With HSE06 on r2SCAN+rVV10 geometries, we obtain for AlN:Ga,Gd (12.5 and 12.5 cat%, respectively), layered hexagonal structure with the layers fixed flat (fully relaxed, single Al36Ga6Gd6N48 SQS) (remark: not checked against measurements; 4f levels left out) a ΔEv relative to wurtzite (anion alignment) of 0.95 eV and a ΔEc relative to wurtzite (anion-aligned) of 0.02 eV.
With HSE06 on r2SCAN+rVV10 geometries, we obtain for rock-salt ZnO co-doped with 4.17 at.% Li and 4.17 at.% Y (cation basis) (fully relaxed, single Zn44Li2Y2O48 SQS) (remark: not checked against measurements) a ΔEv relative to wurtzite (anion alignment) of -0.01 eV and a ΔEc relative to wurtzite (anion-aligned) of 0.28 eV.